Calculated properties

HSE06 with spin-orbit coupling where it matters, at 300 K predicts that CuAu-I InAlAs2 has a density of states effective mass of holes calculated with the HSE06 hybrid functional of 0.31 m_0.
HSE06 with spin-orbit coupling where it matters, at 300 K gives stannite-type Cu2HgSiTe4 a density of states effective mass of holes calculated with the HSE06 hybrid functional of 0.60 m_0.
HSE06 with spin-orbit coupling where it matters, at 300 K gives chalcopyrite magnesium silicon diphosphide a density of states effective mass of holes calculated with the HSE06 hybrid functional of 0.46 m_0.
HSE06 with spin-orbit coupling where it matters, at 300 K gives wurtzite-kesterite CZSiS a density of states effective mass of holes calculated with the HSE06 hybrid functional of 1.80 m_0.
HSE06 with spin-orbit coupling where it matters, at 300 K predicts that Ag2CdGeTe2S2 [C2, monoclinic] has a density of states effective mass of holes calculated with the HSE06 hybrid functional of 0.60 m_0.
HSE06 with spin-orbit coupling where it matters, at 300 K gives Sc2Ti2O7 [C2/m, monoclinic] a density of states effective mass of holes calculated with the HSE06 hybrid functional of 4.83 m_0.
HSE06 with spin-orbit coupling where it matters, at 300 K gives CuZn2GaTe4 [I-42m, tetragonal] a density of states effective mass of holes calculated with the HSE06 hybrid functional of 0.55 m_0.
HSE06 with spin-orbit coupling where it matters, at 300 K predicts that BaAs2P [C2/m] (carriers: holes) has a density of states effective mass of holes calculated with the HSE06 hybrid functional of 1.05 m_0.
HSE06 with spin-orbit coupling where it matters, at 300 K gives Ag2MgSiS4 [Pc] (carriers: holes) a density of states effective mass of holes calculated with the HSE06 hybrid functional of 1.35 m_0.
HSE06 with spin-orbit coupling where it matters, at 300 K predicts that Ag3PSe4 [Pmn2_1, orthorhombic] has a density of states effective mass of holes calculated with the HSE06 hybrid functional of 2.30 m_0.
HSE06 with spin-orbit coupling where it matters, at 300 K predicts that HgZn3S4 [P-43m, cubic] has a density of states effective mass of holes calculated with the HSE06 hybrid functional of 1.72 m_0.
HSE06 with spin-orbit coupling where it matters, at 300 K gives Cu2CdSnTe2S2 [Fmm2, orthorhombic] a density of states effective mass of holes calculated with the HSE06 hybrid functional of 0.47 m_0.
HSE06 with spin-orbit coupling where it matters, at 300 K predicts that Ag2Ga2Se3S [C2, monoclinic] has a density of states effective mass of holes calculated with the HSE06 hybrid functional of 0.68 m_0.
HSE06 with spin-orbit coupling where it matters, at 300 K predicts that orthorhombic cadmium diphosphide has a density of states effective mass of holes calculated with the HSE06 hybrid functional of 1.05 m_0.
HSE06 with spin-orbit coupling where it matters, at 300 K gives AgCd2GaSe4 [Cm, monoclinic] a density of states effective mass of holes calculated with the HSE06 hybrid functional of 0.86 m_0.
HSE06 with spin-orbit coupling where it matters, at 300 K gives wurtzite-stannite Cu2CdSiS4 a density of states effective mass of holes calculated with the HSE06 hybrid functional of 1.20 m_0.